DFT results

| Formula | Symmetry | System | Functional | Spacing of the W-W neighbours stretched most by the load at 0% strain in tension [Å] | Spacing of the W-W neighbours stretched most by the load at 1% strain in tension [Å] | Spacing of the W-W neighbours stretched most by the load at 2.5% strain in tension [Å] | Spacing of the W-W neighbours stretched most by the load at 5% strain in tension [Å] | Spacing of the W-W neighbours stretched most by the load at 7.5% strain in tension [Å] | Spacing of the W-W neighbours stretched most by the load at 10% strain in tension [Å] |
|---|---|---|---|---|---|---|---|---|---|
| cubic W | Im-3m | under a constant hydrostatic pressure of 4 GPa, in tension along [100], other stresses relaxed, stress and strain counted from the hydrostatic state | r2SCAN | 3.154 | 3.186 | 3.233 | 3.312 | 3.391 | 3.470 |